Calculated properties

- amorphous SiO2 with 4.1 OH per nm², band of the antisymmetric C-H stretch of CH3 bonded to N (the higher in wavenumber of 2 such; 3 modes per cell) at the reacting site before the step O-H* + O-Hf(NEtMe)3* → (O)2Hf(NEtMe)2* + HNEtMe (earlier: Hf(NEtMe)4 binds at O-H and loses NEtMe as HNEtMe), 1.5 nm² cell: r²SCAN+rVV10 (remark: such values missed their lab check in r2SCAN+rVV10; one small patch, and a learned potential made the glass) harmonic wavenumber (intensity-weighted mean) 3086 cm-1, anharmonic wavenumber (Morse estimate) 2954 cm-1, harmonic wavenumber with D in place of H 2284 cm-1